Computed values

HSE06-D3(BJ)//r2SCAN+rVV10 predicts that the reaction HfCl4 → HfCl3* + Cl* at a full inhibitor layer of butyltrihydroxysilane (bound by Si(nBu)(OH)3 + OH* → SiC4H11O3* + H2O; 4.2 per nm²) on amorphous HfO2 with 6.7 OH per nm² (1.19 nm² cell) (remark: not checked against measurements; one patch of a glass that a learned potential made; the reference layer relaxed to a lower form) has an E(adsorbed products) − E(separated reactants) of -0.18 eV.